First-principles data

formula & symmetry & system & method & remark & result \\
\hline
single gas-phase pair of neutral Se and Mo atoms & - & lowest state found, impact parameter b = 0, vs. E$_{cm}$ & scalar-relativistic r2SCAN & not checked against measurements & turning-point distance for a collision energy of 1 eV 1.807 Å; turning-point distance for a collision energy of 3 eV 1.737 Å; turning-point distance for a collision energy of 10 eV 1.591 Å; turning-point distance for a collision energy of 30 eV 1.390 Å; turning-point distance for a collision energy of 100 eV 1.123 Å; turning-point distance for a collision energy of 300 eV 0.871 Å \\
amorphous In-Ga-Zn oxide (In:Ga:Zn = 2:2:1) & - & O atom (bonded to 1 In, 2 Ga and 1 Zn; 2.52 Å from the defect) at interstitial H (charge +1; as a hydroxyl; nearest metals Ga at 2.4 Å, In at 2.5 Å, Ga at 2.5 Å, Zn at 2.6 Å and Ga at 2.9 Å) & r2SCAN meta-GGA & such values missed their lab check; a learned potential made the glass & ¹⁷O C_Q -3.22 MHz; electric-field-gradient (EFG) asymmetry η 0.38 \\
O$_3$(ads) on a-SiO$_2$, OH site density 4.1 /nm² & - & intact molecule, surface coverage 0.69 nm^-2 & r2SCAN+rVV10 & one small patch, and a learned potential made the glass; the surface is metastable, as it has a lower form & shortest hydrogen bond donated by surface O-H groups, H···O distance 2.08 Å; maximum change in O–O bond length upon adsorption 0.010 Å \\
gaseous Hf(NEt2)3 & - & name: tris(diethylamido)hafnium & binary-encounter-Bethe (BEB) theory on Hartree-Fock orbitals with an ωB97M-V threshold & not checked against measurements; Hartree-Fock's electronic state may differ from DFT's & total electron ionization cross section at 8 eV 1.18 Å²; total electron ionization cross section at 10 eV 2.14 Å²; total electron ionization cross section at 12 eV 3.49 Å²; total electron ionization cross section at 15 eV 6.93 Å²; total electron ionization cross section at 20 eV 15.9 Å²; total electron ionization cross section at 30 eV 29.4 Å² \\
monoclinic zirconia & P2$_1$/c & Al-for-Zr substitution (AlZr), charge +1, spin 1, about C1 symmetry, nucleus: Al with 6 O at 1.85 to 2.10 Å, part of the defect, 2.1 Å from the atom with the most spin & PBEsol on HSE06 geometries & a lower, rearranged state exists & ²⁷Al C$_Q$ 5.31 MHz; ∫(ρ↑ − ρ↓) dV over the atom's Voronoi cell -0.008 electrons \\
low-density non-crystalline InGaZnO$_4$ (mass density 5.24 g/cm³) & - & In atom (neighbours O at 2.01, 2.05 and 2.08 Å; nearest metal In at 3.11 Å; 1.6 Å from the defect) at an O vacancy (charge +1; the missing O was bonded to 3 In and 1 Zn; nearest metals In at 1.6 Å, In at 2.0 Å, In at 2.8 Å, Zn at 2.8 Å and Zn at 3.3 Å) & r2SCAN meta-GGA & not checked against measurements; a learned potential made the glass; this method's Ga and In couplings were 30 to 70% too small in two measured radicals; the isotropic part lacks core polarization; this form is never the stable one in HSE06 & a$_{iso}$(¹¹⁵In) 1357 MHz; ¹¹⁵In HFCC (smallest-magnitude principal component) 1277 MHz; principal ¹¹⁵In hyperfine coupling constant of intermediate magnitude 1285 MHz; ¹¹⁵In hyperfine interaction along the principal axis of strongest coupling 1509 MHz \\
gas-phase dissociative ionization e⁻ + TaCl(OMe) → TaCl + OCH3⁺ (rearranged) + 2 e⁻ & - & - & B2GP-PLYP-D3(BJ)//ωB97X-D3(BJ) & not checked against measurements; a ground state's spin is unsure; spin-contaminated & thermochemical reaction threshold ΔE(0 K) 12.75 eV \\
amorphous Ga$_2$O$_3$ & - & 72 Ga atoms, non-defective cell, melt-quench realization 2 & r2SCAN meta-GGA & not checked against measurements; a learned potential made the glass & standard deviation of per-atom Ga 1s binding-energy shifts in the initial-state approximation 0.26 eV; most negative Ga 1s core-level binding-energy shift from the average (initial-state approximation) -0.67 eV; highest initial-state Ga 1s core-level shift (CLS) with respect to the atoms' mean binding energy 0.92 eV \\